DFT results

Co$_2$Hf$_3$Si$_4$ (space group C2/m) by MACE-MPA-0 (machine-learned potential) -> shear modulus (Hill average) 93.38 GPa, Young's modulus (Hill average) 237.7 GPa, Poisson's ratio (Hill average) 0.273, longitudinal speed of sound in a polycrystal 5.625 km/s, transverse speed of sound in a polycrystal 3.145 km/s, elastic Debye temperature 423.0 K
BaHfAu2Ga2 (space group P-6m2), (11-20) surface, 6.7 Å film by HISS+SOC (remark: doubtful: it includes the strain energy of another functional's geometry) -> surface energy 1.29 J/m2
Ga$_2$Mg$_6$Mn (space group P$\bar{6}$2m) by HSE06 (remark: not the ground state) -> magnetic moment 0.45 μB/atom
Fe$_4$Ge(1 1 0) surface (space group I4/m), t$_{film}$ = 4.4 Å by PBEsol -> magnetic moment 1.99 μB/atom
L12 Ag$_3$In by r2SCAN-L (remark: doubtful) -> density of states within about 0.4 eV of the Fermi level 0.336 states/eV per atom
Pb2Cd5Te7 (space group P1), neutral Te vacancy (site 1 of 7), 28-atom cell, from the pure elements by rev-vdW-DF2 (remark: doubtful: it includes the strain energy of another functional's geometry) -> formation energy 1.79 eV
Al$_3$GaY$_2$Zn$_4$ (space group P$\bar{4}$m2), cadmium incorporated on the gallium sublattice (Cd$_\text{Ga}$), 1/4 substitution by r²SCAN -> density of states within about 0.4 eV of the Fermi level 0.251 states/eV per atom
Hf2Au3, (110) film, about 7 Å thick, with Ag for the outermost Au by r²SCAN -> work function 4.40 eV
CmO (space group Fm$\bar{3}$m) by r²SCAN (remark: not the ground state) -> volume 15.2 Å³/atom
AlInLi$_2$Se$_4$ (space group I$\bar{4}$2m), neutral antisite aluminum on the lithium sublattice (Al$_\text{Li}$), 40-atom supercell, referenced to the pure elements by PBEsol+D3 (remark: doubtful: it includes the strain energy of another functional's geometry) -> formation energy 2.66 eV
ordered BaSe$_{0.5}$Te$_{0.5}$(0 1 0) surface (space group Pmmn), t$_{film}$ = 16.9 Å by SCAN -> calculated smallest direct gap 1.972 eV
BaSrAu4 (space group P6/mmm), neutral Sr-on-Ba antisite, 24-atom cell by HSE06 -> density of states within about 0.4 eV of the Fermi level 0.285 states/eV per atom